Computed values

monoclinic ZrO2, interstitial H atom paired with Y at the Zr position, charge -1, spin 1/2, about C1 symmetry, nucleus: Zr with 7 O at 2.08 to 2.26 Å, 3.24 Å from the atom with the most spin / HSE06 (remark: not checked against measurements; this charge is never the stable one) / quadrupole interaction constant eQV_zz/h for zirconium-91 -14.0 MHz / ηQ 0.34
ordered Hf0.5Zr0.5O2 (Pc), Y at the Zr position paired with Ta at the Hf position, polar orthorhombic phase, Hf and Zr in alternate (001) planes, charge +1, spin 1/2, about C1 symmetry, nucleus: Zr with 7 O at 1.98 to 2.32 Å, 3.1 Å from the atom with the most spin / PBEsol on HSE06 geometries (remark: a lower, rearranged state exists) / quadrupole interaction constant eQV_zz/h for zirconium-91 30.2 MHz / N↑ − N↓ in the atom's Voronoi cell -0.005 electrons